## 4H-SiC, phosphorus–phosphorus complex (PC–PSi), 4H polytype, charge +1, spin 1/2, on the hexagonal site of C and the quasi-cubic site of Si, about Cs symmetry
DD-PBE0 on HSE06 geometries results
remark: this charge is never the stable one
spin population summed over all C atoms: 0.27 electrons
spin population summed over all P atoms: 0.34 electrons
spin population summed over all Si atoms: 0.40 electrons

## diamond (C), sulfur–sulfur complex (SC–SC), charge +1, spin 1/2, about C2h symmetry
HSE06 hybrid DFT results
spin population summed over all C atoms: 0.58 electrons
spin population summed over all S atoms: 0.42 electrons